Computed values

gaseous Cu(OAc)2, name: bis(acetato)copper | ωB97M-V//ωB97X-D3(BJ) | Cu 3d share of the extra electron's orbital in the rearranged anion: 63 % | O 2p share of the extra electron's orbital in the rearranged anion: 18 % | Cu 4s share of the extra electron's orbital in the rearranged anion: 16 % | root-mean-square radius of the extra electron's orbital in the rearranged anion: 1.4 Å